Simulation summary

Crystal  Case  Theory  Remark  Metastable (5+/4+) transition level above the valence band [eV]  Metastable (4+/3+) transition level above the valence band [eV]
baddeleyite-type hafnia  C_O–S_O center  r²SCAN  C_O–S_O(+4) may not be converged; a level of C_O–S_O may be missing  0.81  1.92